Within mBEEF, a Li dopant on a Na site in tetragonal CsRbNa2S2 (P4mm) (site fraction 1/8) (remark: doubtful: it includes the strain energy of another functional's geometry) is found to have a substitutional energy of -0.12 eV.
In experiments on NiWO4 (P2/c), the band gap is 2.97 eV (wolframite). Within PBEsol+U, wolframite NiWO4 (remark: not the ground state) is found to have a computed largest energy gap near the Fermi level of 2.247 eV and a computed energy of the lowest unoccupied state relative to the highest occupied state of 2.247 eV.
Within DFT-r2SCAN, a Zr dopant on a Hf site in hexagonal HfTiAsP (P-6m2) (site fraction 1/8) is found to have a cell length a of 3.642 angstrom, a unit-cell edge length c of 12.20 angstrom, an average nearest-neighbor distance at the 6-coordinate dopant site of 2.662 angstrom and a relative variation of the volume per atom of 0.281 %.
Within DFT-PBEsol, the (11-20) hexagonal ZnMoN2 surface (P63mc) (t_film = 7.2 Å) is found to have a density of states within about 0.2 eV of the Fermi energy of 0.361 states/eV per atom.
Within r²SCAN+D3(BJ), a sheet of Mo4ReS8Se2 (Cm) (1 layer) (remark: doubtful: the average over energy may be far from the value at the Fermi level itself, and can even change the other way) is found to have a density of states within about 0.2 eV of the Fermi energy of 0.501 states/eV per atom.
Within MS0, a W dopant on an In site in CuAl2-type AgIn2 (site fraction 1/16) is found to have a density of states within about 0.4 eV of the Fermi energy of 0.451 states/eV per atom.
Within DFT-r2SCAN, a substitutional Cr impurity in cubic Au (Im-3m) (dopant: Cr, 12.5%) is found to have a density of states within about 0.4 eV of the Fermi energy of 0.340 states/eV per atom, a spin polarization near the Fermi level of 26.27 %, a cell spin magnetic moment of 4.356 μ_B and a largest atomic spin magnetic moment of 4.009 μ_B.
A neutral Ge vacancy (site 3 of 3) in Si5Ge3Sn2 (Imm2) (30-atom cell) was studied in DFT (LDA), where its computed energy of the lowest unoccupied state relative to the highest occupied state equals 0.000 eV.